* Rh4TaTi5 (space group P4/mmm): DFT-r2SCAN formation energy -0.7 eV per atom
* Nb2V3Ni (space group R-3m): DFT-r2SCAN volume 14 Å³ per atom
* Y2Ga3Al3(BO3)8 (space group P1): r²SCAN shifted to the HSE06 gap refractive index at long wavelengths 1.74, electronic permittivity 3.03, refractive index at 589 nm 1.76, birefringence at long wavelengths 0.074, birefringence at 589 nm 0.076, Abbe number 73
* Re2C (space group P63/mmc): DFT-r2SCAN mean Bader basin volume (Re) 13.1 Å³, mean Bader basin volume (C) 8.3 Å³
* Cr2MnF8 (space group I-42m): r²SCAN+U site moments (Mn) 4.22 μB, site moments (Cr) 2.40 μB
* Y2CaS4 (space group Pnma): DFT-r2SCAN energy above hull 22 meV/atom, cohesive energy 5.57 eV/atom, density 3.46 g/cm³; vs lab value: density 3.48 g/cm³ (Yb3S4 type, low-temperature modification, X-ray)
* V4Rh5Zn (space group P4/mmm): DFT-r2SCAN field gradient Vzz (Zn) -0.30 ×10²¹ V/m², field gradient's asymmetry (Zn) 0.25, quadrupole coupling size (Zn) 0.879 MHz, highest NQR line (Zn) 0.260 MHz
* Nb4Ti2C3P3 (space group C2/c): DFT-r2SCAN band centre from the Fermi level (filled shells, P 3p) -3.98 eV